## HfO2 layer on the (001) surface of silicon, Hf atom (bonded to 5 O at 1.99 to 2.29 Å and 1 Si at 3.15 Å; 3.2 Å from the defect's centre; 2.3 Å into the amorphous HfO2 from the interface) at a Si dangling bond (backed by three Si) (charge -1; 0.3 Å into the Si from the interface) in a stack
PBEsol ΔSCF on HSE06 geometries results
remark: atoms' shifts narrowly missed their lab check; one small model of the interface; the frozen core made Hf's shifts 21% too large in test molecules
hafnium 4f binding energy minus its average over the interior of the amorphous HfO2 lacking the defect: -0.08 eV
ΔE_init(Hf 4f) relative to the mean binding energy inside defect-free a-HfO2: 0.28 eV
final-state shift ΔE_FS(Hf 4f) vs. the mean line inside a-HfO2 without the defect: -0.36 eV

## initially bare hexagonal La2O3(0001), after adsorbing 0.8 HCl per nm², 1.20 nm² cell
HSE06//r2SCAN+rVV10 results
VBM of the upper half of the slab vs. vacuum: -6.70 eV
lowest unoccupied eigenvalue of the upper half of the slab, aligned to the vacuum level: -1.48 eV

## thermal ALD of HfSi films on a (210)-oriented, Si-terminated HfSi substrate (b < c < a) by successive exposures to HfF4 and SiH2Cl2, doses: 10 Pa for 2 s then 100 Pa for 10 s, with 5 s purges
a mean-field microkinetic model on rev-vdW-DF2 (worse than guessing on published processes) results
remark: this model missed its lab check; some by-products' volatility is assumed; no growth of HfSi; that may be false, as this functional puts deposition too far uphill; growth may be false, as a reactant would probably just condense
net Hf GPC at 100 °C: 0.00 atoms/nm²
net Si GPC at 100 °C: 0.00 atoms/nm²
net Hf GPC at 200 °C: 0.00 atoms/nm²
net Si GPC at 200 °C: 0.00 atoms/nm²

## F-decorated V_O near the interface of SiO2 on Si0.75Ge0.25(001) strained to match Si, 5.6 Å deep in a-SiO2, measured from interface 1
r2SCAN results
remark: one site in one model; one charge is only metastable; the same calculation in HSE06 missed its lab check
E_t − E_v (0/-1), Si0.75Ge0.25: 0.72 eV

## amorphous In-Ga-Zn oxide (In:Ga:Zn = 1:4:1), H atom (of a hydroxyl; nearest O at 0.970 and 2.38 Å; its O has Ga at 1.87 Å (which has 4 O), In at 2.37 Å (6 O)) at interstitial H (charge -1; as a hydroxyl; nearest metals Ga at 2.4 Å, In at 2.7 Å, Ga at 3.0 Å, Ga at 3.3 Å and Ga at 3.4 Å)
HSE06 on r2SCAN geometries results
remark: such values missed their lab check, which had only other elements; a learned potential made the glass; metals trap two of the electrons, and in HSE06 such forms are almost never as stable as charge +1; includes a lasting rearrangement of the glass
²H C_Q: 0.288 MHz
EFG asymmetry parameter η: 0.07

## cubic scandium(III) oxide, (Al_Sc–V_O) defect complex, charge +2, C1 symmetry, atom: the defect's Al, with 5 O as neighbours
r2SCAN results
remark: the structure may be metastable in r2SCAN
ω_E (stiffest axis, all other atoms clamped): 465 cm⁻¹
Einstein-oscillator wavenumber ν̃_E for one atom vibrating along its second-stiffest axis in an otherwise rigid lattice: 418 cm⁻¹
ν̃_E (softest axis, all other atoms fixed): 385 cm⁻¹

## gaseous Rh(CH3C(O)O)F5
ωB97X-D3(BJ) results
dipole moment μ: 7.93 D

## SiH3(NiPr2) adsorbed on fluorinated rutile SnO2(110), with 4.7 terminal F and 4.7 bridging F per nm², coverage 0.78 per nm², intact
RPBE-D3//r2SCAN+rVV10 results
remark: not checked against measurements; the gap nearly closes, so it's sensitive to the cell and method; depends on the slab's thickness; at best metastable, as a reacted form is lower in r2SCAN+rVV10
adsorption energy, negative when adsorption is favourable: -1.26 eV

## transition state of the gas-phase protolysis Al(CH3CH(CH3)O)(CH3)2 + HI → Al(CH3CH(CH3)O)(CH3)I + CH4, S = 0 pathway
ωB97X-D3(BJ) results
imaginary frequency magnitude: 620 cm⁻¹
length of the extra aluminum-hydrogen bond connecting the two reaction partners: 1.95 Å
Mayer bond order of the additional Al–H bond between the two reactants: 0.12
sum of Hirshfeld charges on the atoms of the first reactant: -0.05 e

## O vacancy with 2 N in place of 2 O beside it near the interface of amorphous SiO2 on β-Ga2O3(-201), 1.0 Å from interface 1 on the β-Ga2O3 side
HSE06 results
remark: one site in one model; a metastable level; this method missed its lab check
ε(-1/-2) − E_VBM(β-Ga2O3): 4.06 eV

## monoclinic hafnium dioxide (P2_1/c), (Ta_Hf–N_i) defect complex, lowest-energy structure taken separately for each charge
r2SCAN results
remark: the pair may not be bound; the supercell may bias an open shell's anisotropy; not checked against measurements
strain derivative of the defect formation energy, dE_f/dε, for biaxial tension in the (001) plane, q = +3, E_F at the VBM: -28 meV/%
slope of defect formation energy vs. tensile strain, uniaxial stress along [100], charge +3, Fermi level at the valence band edge: 70 meV/%

## the reaction cyclo[CH2CH2CH2CH2CH2]* → cyclo[CH2CH2CH2CH2CH]* + H* on Co/Si-terminated CoSi2(110)
harmonic transition-state theory on optB88-vdW//rev-vdW-DF2 results
remark: the same calculation in rev-vdW-DF2 missed its lab check on barriers
decadic logarithm of the forward rate coefficient in s⁻¹ at 200 °C: 2.1
decadic logarithm of the forward rate coefficient in s⁻¹ at 300 °C: 3.9
decadic logarithm of the forward rate coefficient in s⁻¹ at 400 °C: 5.1
lg(k_rev/s⁻¹) at 300 °C, site-normalised, unit coverages: 5.4
log10 of the reactive sticking probability at 300 °C: -7.0

## HfB2 (P6/mmm), C trapped at a vacancy of Hf, C next to 3 B, host B displaced off the lattice sites, including the vacancy's formation, C taken from CH4 with release of H2, removed Hf referred to the pure element
RPBE on rescaled r2SCAN geometries results
remark: not checked against measurements
solution energy without ZPE correction: 9.73 eV
dissolution energy with r2SCAN zero-point correction: 9.19 eV

## a-InGaZnO (In:Ga:Zn = 2:3:1), O atom (bonded to 1 In and 2 Ga; 3.42 Å from the defect) at interstitial H (charge +1; as a hydroxyl; nearest metals Ga at 2.5 Å, Ga at 2.6 Å, Ga at 2.6 Å, Zn at 2.7 Å and In at 2.8 Å)
HSE06 on r2SCAN geometries results
remark: such values missed their lab check; a learned potential made the glass
¹⁷O quadrupolar coupling constant C_Q: 4.67 MHz

## amorphous In-Ga-Zn oxide (In:Ga:Zn = 5:1:6), Ga atom (bonded to 4 O; 2.80 Å from the defect) at interstitial H (charge -1; as a hydroxyl; nearest metals Zn at 2.3 Å, In at 2.5 Å, Ga at 2.8 Å, In at 3.0 Å and Zn at 3.2 Å)
r2SCAN results
remark: such values missed their lab check; a learned potential made the glass; it may ionize in a larger cell; metals trap two of the electrons, and in HSE06 such forms are almost never as stable as charge +1; includes a lasting rearrangement of the glass
C_Q(⁷¹Ga): -7.5 MHz
EFG asymmetry parameter η: 0.53

## HZO (Pc), (W_Hf–H_i) defect complex, net magnetization 2 μB (q = +1), 1 μB (q = 0), metastable geometry for q = +1
DD-r2SCAN results
remark: a lower electronic state was found; such values missed their lab check
vertical photoionization energy for electron emission from charge state 0: 5.49 eV

## the product complex of the gas-phase abstraction Ni(tmeda)Cl2 + F → Ni(CH3N(CH3)CH2CHN(CH3)CH3)Cl2 + HF, doublet; tmeda: tetramethylethylenediamine
PW6B95-D3(BJ)//ωB97X-D3(BJ) results
remark: not checked against measurements; spin-contaminated
relative enthalpy at 298 K (vs. separated reactants): -257.2 kJ mol⁻¹

## regular Ga–O bond, near-interface, SiO2 on GaN polar faces, 0.0 Å into the GaN from interface 1, the Ga face, (0001), of GaN against SiO2, total charge 0, reaction: among the atoms of Ga-O + HF, a step that breaks Ga-O, Ga-F and O-H and forms Ga-F, Ga-O and O-H
HISS results
remark: one path at one site in one model; not checked against measurements
relative energy of the initial state (zero: separated neutral site and HF gas molecule): -1.02 eV
energy of the final state with respect to the neutral site plus free HF: -1.71 eV

## Y,V-codoped polar orthorhombic Hf0.5Zr0.5O2 (Pca2₁) with 9.38% Y and 9.38% V on the cation sites, zero stress, single Hf13Zr13Y3V3O64 SQS cell, homogeneous polarization switching with polar and spacer layers interchanged
r2SCAN+rVV10 results
remark: the polar phase is strongly distorted
volume per cation site (TS): 34.08 Å3
calculated band gap (at the transition state): 2.37 eV

## Mg-Si co-doped h-BN-like Al0.67Sc0.33N (2.08% Mg, 2.08% Si of cation sites), constrained to be planar, zero pressure, one Al30Sc16SiMgN48 SQS
HSE06 on r2SCAN+rVV10 geometries results
remark: not checked against measurements
relative energy (wurtzite phase = 0): 73.9 meV per formula unit

## W substituting for Ti at the coincidence interface of C54 TiSi2(001) with Si-terminated 3C-SiC(111), substituting for Ti 3.4 Å from the interface plane, one solute atom per 0.59 nm², matched at 3:7 surface cells, rotated by 10.7°, SiC strained by 1.6% and 1%, with a the shortest axis and c the longest
r2SCAN results
remark: not checked against measurements; an idealized interface, with no sites tried inside the SiC
solute segregation energy, referenced to a substitutional site in bulk TiSi2 (negative values favour segregation): 0.07 eV

## a-InGaZnO (In:Ga:Zn = 1:1:4), H atom (neighbours In at 1.78 Å (which has 4 O), In at 2.10 Å (4 O), Zn at 2.19 Å (4 O); nearest O at 2.28 and 2.66 Å) at an O vacancy holding two H (charge 0; as two H on metals; the missing O was bonded to 1 In, 1 Ga and 2 Zn; nearest metals Ga at 1.8 Å, Zn at 2.1 Å, In at 2.4 Å, Zn at 2.6 Å and Ga at 3.3 Å)
r2SCAN results
remark: such values missed their lab check, which had only other elements; a learned potential made the glass
²H C_Q: 0.047 MHz
EFG asymmetry parameter η: 0.57

## gaseous SeI2, name: selenium diiodide
G0W0@ωB97X-D3(BJ)//ωB97X-D3(BJ) results
ionization energy of occupied level 1, counted from the highest, degenerate levels grouped: 8.6 eV
ionization energy of occupied level 2, counted from the highest, degenerate levels grouped: 9.8 eV
ionization energy of occupied level 3, counted from the highest, degenerate levels grouped: 10.3 eV
ionization energy of occupied level 4, counted from the highest, degenerate levels grouped: 11.7 eV
ionization energy of occupied level 5, counted from the highest, degenerate levels grouped: 12.4 eV
ionization energy of occupied level 6, counted from the highest, degenerate levels grouped: 13.1 eV

## dissociation of adsorbed AlH(CH3)2 into adsorbed Al(CH3)2 and H on the Ta-covered, Al-terminated Al3Ta(110) surface (17.9 Ta nm⁻²), 1.4 nm² surface supercell
harmonic transition-state theory on r2SCAN+rVV10//rev-vdW-DF2 results
remark: the same calculation in rev-vdW-DF2 missed its lab check on clean surfaces' barriers; it may split as it lands
decadic logarithm of the forward rate coefficient in s⁻¹ at 200 °C: 11.4
decadic logarithm of the forward rate coefficient in s⁻¹ at 300 °C: 11.8
decadic logarithm of the forward rate coefficient in s⁻¹ at 400 °C: 12.1

## α-gallium(III) nitride, (Li_Ga–Si_Ga) defect complex, charge 0, Cs symmetry, local vibrational mode: the 6th highest of 11, in a phonon gap
r2SCAN results
fraction of the mode's kinetic energy on an N atom 1.79 Å from the defect's Si (2nd largest fraction among 3 such atoms): 0.03
KE(N)/KE(mode) for N at 1.79 Å from defect Si (3rd highest ratio of 3 such atoms): 0.02
vibration angle of the defect's Li atom with respect to the c-axis: 76 °

## Al (Fm-3m), Ti-Ti pair (Ti on Al's site), 108-site supercell, 4.96 Å apart, on lattice sites 4.88 Å apart, sharing 2 host neighbours
PBEsol on rescaled r2SCAN geometries results
remark: the same calculation in r2SCAN missed its lab check on indium's pairs in Cu and Ag
binding energy (positive for attraction): 0.024 eV

## α-cristobalite SiO2(101) surface with 4.9 F atoms per nm², one impact of a neutral 25 eV Ar atom, θ = 0°, impact point 0.1 Å from the uppermost Si atom, impact parameter 0.72 Å to an F at +1.3 Å and 0.10 Å to an Si at −0.1 Å relative to the top, T_s = 0 K
RPBE molecular dynamics results
remark: not checked against measurements; one trajectory, not a mean
number of ruptured slab bonds left unhealed between the remaining atoms after relaxation: 1
N_new, new bonds in the slab between remaining atoms after relaxing: 2

## otherwise uncovered (110) surface of AlAs, reaction AsH2* → AsH* + H* (decomposition of an adsorbed fragment; the group's H moves to a surface As atom that is three or more bonds from its site) at two bonded surface atoms (Al-AsH2 and As-H), surface cell area 1.36 nm²
rev-vdW-DF2//r2SCAN+rVV10 results
remark: r2SCAN+rVV10 missed its lab check on barriers; a lower path may exist
activation energy: 1.33 eV
activation energy of the reverse reaction: 0.45 eV

## beta-gallia (C2/m), (Fe_Ga–Mg_Ga) defect complex, lowest-energy structure taken separately for each charge
HSE06 results
remark: the supercell may bias an open shell's anisotropy; not checked against measurements
minimum eigenvalue of the elastic dipole tensor P(q = -1), electron chemical potential at the VBM (positive for a defect that expands the host): 5.3 eV
median eigenvalue of P_ij for q = -1 and E_F = E_v (positive = lattice expansion): 5.6 eV
largest principal elastic dipole component, q = -1, Fermi level referenced to and set at the VBM (positive sign for lattice dilation): 6.0 eV

## otherwise clean Si(001)-2×1, reaction I* + H* → HI(g) (recombinative desorption) at facing atoms of two dimer rows (Ge-I and Ge-H), 2.36 nm² cell
RPBE//r2SCAN+rVV10 results
remark: not checked against measurements; a state with two lone dangling bonds may have a lower, spin-polarized form
E_rxn to fully separated products: 1.20 eV

## diamond-cubic germanium, (B_Ge–S_Ge) defect complex, lowest-energy structure taken separately for each charge
HSE06 results
ΔE_f (q = +1, E_F = E_VBM) at a hydrostatic volume change ΔV/V_0 = -1.5%: -99 meV
ΔE_f (q = +1, E_F = E_VBM) at a hydrostatic volume change ΔV/V_0 = +1.5%: 91 meV
formation energy shift for q = +1 at E_F = E_V under -2% in-plane biaxial strain on (001), energetically preferred orientation: -95 meV
formation energy shift for q = +1 at E_F = E_V under +2% in-plane biaxial strain on (001), energetically preferred orientation: 315 meV
strain-induced shift in formation energy for the lowest-energy defect orientation, uniaxial stress along [110], -1% strain, q = +1, E_F = E_VBM: -14 meV
strain-induced shift in formation energy for the lowest-energy defect orientation, uniaxial stress along [110], +1% strain, q = +1, E_F = E_VBM: 38 meV

## gaseous Mo(SiBrCl2)Br3
PBE0-D3(BJ)//ωB97X-D3(BJ) results
remark: the singlet is spin-contaminated, so the true gap may be twice this
ΔE_ST (singlet minus triplet): 33.9 kJ mol⁻¹